{"compound": "ScZnInO4", "space_group": "R3m", "method": "LDA", "calculated energy band gap [eV]": 1.82}
{"compound": "Pb3ZrTi2O9", "space_group": "Pmm2", "method": "HSEsol", "calculated energy band gap [eV]": 3.33}
{"compound": "CuZnS2", "space_group": "Pmc2_1", "system": "-2.25% uniaxial strain along [100], other dimensions held", "method": "PBE+D3", "calculated energy band gap [eV]": 0.00}
{"compound": "MgZn5O6", "space_group": "P3m1", "method": "HSE06@PBE", "calculated energy band gap [eV]": 2.81}
{"compound": "ordered Sc0.75In0.25N", "space_group": "Cmmm", "system": "+2% uniaxial strain along [001]", "method": "PBE", "calculated energy band gap [eV]": 0.75}
{"compound": "ordered In0.25Ga0.75Te", "space_group": "P3m1", "system": "on the lattice of InGa3Se4", "method": "PBEsol", "calculated energy band gap [eV]": 0.00}
{"compound": "InGa3AlN5", "space_group": "P1", "system": "P1 order with 80% unlike pairs", "method": "LDA", "calculated energy band gap [eV]": 1.50}
{"compound": "Co6ZnGeC2", "space_group": "P4/mmm", "method": "revPBE", "calculated energy band gap [eV]": 0.00}
{"compound": "ZrSiO4", "space_group": "C2", "method": "HSE06@PBE", "calculated energy band gap [eV]": 6.42, "measured": "ZrSiO4 (phase not stated): band gap 6.5 eV"}
{"compound": "Ir2TlSn2", "space_group": "P-3m1", "method": "optB86b-vdW", "calculated energy band gap [eV]": 0.00}
{"compound": "α′-Ag3In", "system": "at 10 GPa", "method": "PBE", "calculated energy band gap [eV]": 0.00}
{"compound": "ordered Sn0.25Ge0.75", "space_group": "P3m1", "system": "+0.8% biaxial strain in the (0001) plane", "method": "PBEsol+SOC", "calculated energy band gap [eV]": 0.00}